Calculated properties

| formula | case | functional | remark | result |
|---|---|---|---|---|
| glassy TiSi$_2$O$_6$ | one CO molecule, at one cell's bottleneck, in a ring of 3 Ti, 4 Si and 7 O atoms, centred 2.13 Å from the nearest atom of the undisturbed glass, closest contact C to O 2.46 Å | r2SCAN on r2SCAN+rVV10 geometries | not checked against measurements; a learned potential made the glass | barrier to permeation (highest point of the easiest path through the glass, relative to the free gas) 1.36 eV |
| glassy GeSe$_2$ | one HF molecule, at one cell's bottleneck, in a ring of 13 Ge and 13 Se atoms, centred 2.9 Å from the nearest atom of the undisturbed glass, closest contact H to Se 2.40 Å | r2SCAN on r2SCAN+rVV10 geometries | not checked against measurements; a learned potential made the glass | barrier to permeation (highest point of the easiest path through the glass, relative to the free gas) -0.07 eV; barrier to diffusion (highest point of the easiest path through the glass, relative to the lowest site) 0.40 eV |
| Si$_{40}$O$_{70}$ model of amorphous SiOₓ with x = 1.75 | one He atom, at one cell's bottleneck, in a ring of 8 Si and 7 O atoms, centred 2.25 Å from the nearest atom of the undisturbed glass, closest contact He to O 2.35 Å | r2SCAN on r2SCAN+rVV10 geometries | not checked against measurements; the glass is a bond-switching model | barrier to permeation (highest point of the easiest path through the glass, relative to the free gas) 0.27 eV; barrier to diffusion (highest point of the easiest path through the glass, relative to the lowest site) 0.27 eV |